Simulation summary

At the DFT-LDA level, perovskite CaTiO3:Na,Ta (4 Na_Ca + 4 Ta_Ti per 8 f.u.) (one quasirandom arrangement, vanishing stress tensor, sp. gr. P1, pseudocubic directions labeled so that a ≤ b ≤ c) (remark: the same calculation in r2SCAN+rVV10 missed its lab check; the perovskite cell's tilts and polarity may come from its cation order; the cell is polar, so this may be a frozen ferroelectric's response) shows an a-axis soft-mode frequency of 149 cm⁻¹, a soft-mode frequency ω_s in the b direction of 131 cm⁻¹, a soft TO mode frequency for E ∥ c of 111 cm⁻¹, a relative weight of the soft mode in the phonon part of the permittivity (E ∥ a) of 0.10, a fraction of the b-axis ionic permittivity due to the soft mode of 0.11 and a soft-mode fraction of the ionic dielectric constant along c of 0.17. According to GGA-PBEsol, perovskite SrTiO3 with 2 Pb for Sr in 8 formula units (one quasi-random cell, stress-free, space group Pm, pseudocubic axes a ≤ b ≤ c) (remark: the same calculation in r2SCAN+rVV10 missed its lab check; the cell is polar, so this may be a frozen ferroelectric's response; its symmetry isn't settled; omits the quantum motion that keeps real SrTiO3 non-polar) has an a-axis soft-mode frequency of 23 cm⁻¹, a soft-mode frequency ω_s in the b direction of 49 cm⁻¹, a soft TO mode frequency for E ∥ c of 49 cm⁻¹, a relative weight of the soft mode in the phonon part of the permittivity (E ∥ a) of 0.80, a fraction of the b-axis ionic permittivity due to the soft mode of 0.28 and a soft-mode fraction of the ionic dielectric constant along c of 0.10. At the r²SCAN+rVV10 level, rutile-type TiO2 with 2 substitutional Sc on the Ti sublattice and 1 vacancy on the O sublattice per 24-formula-unit cell (most stable configuration found, cell and ions fully relaxed, P1 symmetry, ideal rutile axes (a ≤ b)) (remark: this method missed its lab check; the cell is polar, so this may be a frozen ferroelectric's response; undoped rutile TiO2 comes out much too soft) shows an a-axis soft-mode frequency of 32 cm⁻¹, a soft-mode frequency ω_s in the b direction of 32 cm⁻¹, a soft TO mode frequency for E ∥ c of 62 cm⁻¹, a relative weight of the soft mode in the phonon part of the permittivity (E ∥ a) of 0.54, a fraction of the b-axis ionic permittivity due to the soft mode of 0.49 and a soft-mode fraction of the ionic dielectric constant along c of 0.11. According to DFT-LDA, anatase TiO2 with 2 W for Ti and 1 Ti vacancy in 16 formula units (lowest arrangement found, stress-free, space group C2, the ideal anatase cell's axes a ≤ b) (remark: the same calculation in r2SCAN+rVV10 missed its lab check) has an a-axis soft-mode frequency of 218 cm⁻¹, a soft-mode frequency ω_s in the b direction of 218 cm⁻¹, a soft TO mode frequency for E ∥ c of 337 cm⁻¹, a relative weight of the soft mode in the phonon part of the permittivity (E ∥ a) of 0.08, a fraction of the b-axis ionic permittivity due to the soft mode of 0.08 and a soft-mode fraction of the ionic dielectric constant along c of 0.50. According to r²SCAN+rVV10, rock-salt (B1) MgO in which 4 Mg are replaced by Sc and 2 Mg are removed, per 16 formula units (most favorable arrangement found, cell and ions relaxed, space group C2/m, referred to pseudo-cubic axes a ≤ b ≤ c) (remark: this method missed its lab check) has an a-axis soft-mode frequency of 377 cm⁻¹, a soft-mode frequency ω_s in the b direction of 377 cm⁻¹, a soft TO mode frequency for E ∥ c of 214 cm⁻¹, a relative weight of the soft mode in the phonon part of the permittivity (E ∥ a) of 0.12, a fraction of the b-axis ionic permittivity due to the soft mode of 0.12 and a soft-mode fraction of the ionic dielectric constant along c of 0.17. At the DFT-LDA level, rutile TiO2 with 2 Ga for Ti and 1 W for Ti in 16 formula units (lowest arrangement found, stress-free, space group Fmm2, the ideal rutile cell's axes a ≤ b) (remark: the same calculation in r2SCAN+rVV10 missed its lab check; undoped rutile TiO2 comes out much too soft) shows an a-axis soft-mode frequency of 67 cm⁻¹, a soft-mode frequency ω_s in the b direction of 67 cm⁻¹, a soft TO mode frequency for E ∥ c of 74 cm⁻¹, a relative weight of the soft mode in the phonon part of the permittivity (E ∥ a) of 0.23, a fraction of the b-axis ionic permittivity due to the soft mode of 0.23 and a soft-mode fraction of the ionic dielectric constant along c of 0.31. At the DFT-LDA level, Sr5Ti4O13:Al,Nb (RP structure, 1 Al_Ti and 1 Nb_Ti per 2 f.u.) (most stable configuration found, zero-stress relaxation, SG C2, axes a ≤ b as in the ideal Ruddlesden-Popper cell) (remark: the same calculation in r2SCAN+rVV10 missed its lab check) shows an a-axis soft-mode frequency of 97 cm⁻¹, a soft-mode frequency ω_s in the b direction of 95 cm⁻¹, a soft TO mode frequency for E ∥ c of 175 cm⁻¹, a relative weight of the soft mode in the phonon part of the permittivity (E ∥ a) of 0.19, a fraction of the b-axis ionic permittivity due to the soft mode of 0.21 and a soft-mode fraction of the ionic dielectric constant along c of 0.22. According to DFT-LDA, a perovskite BaZrO3 supercell of 8 formula units with 2 Zr replaced by In and 1 O removed (lowest-energy configuration found, zero stress, Pmm2, pseudocubic axes a ≤ b ≤ c) (remark: the same calculation in r2SCAN+rVV10 missed its lab check; the cell is polar, so this may be a frozen ferroelectric's response) has an a-axis soft-mode frequency of 117 cm⁻¹, a soft-mode frequency ω_s in the b direction of 100 cm⁻¹, a soft TO mode frequency for E ∥ c of 107 cm⁻¹, a relative weight of the soft mode in the phonon part of the permittivity (E ∥ a) of 0.22, a fraction of the b-axis ionic permittivity due to the soft mode of 0.28 and a soft-mode fraction of the ionic dielectric constant along c of 0.13.